{"compound": "Ba2SrMn2O8", "space_group": "R-3m", "method": "DFT-PBEsol", "remark": "doubtful: the cell and its end members may not have kept one structure", "energy of mixing ΔE_mix (reference states: Ba3Mn2O8 and Sr3Mn2O8, both in space group R-3m) [meV/atom]": 12.46}